Calculated properties

compound; method; remark; minimum energy thermochemically required for the reaction at 0 K [eV]
gas-phase ion-pair formation e⁻ + W(OMe) → W⁺ + OCH3⁻ + e⁻; ωB97M-V//ωB97X-D3(BJ); "not checked against measurements; a ground state's spin is unsure"; 10.23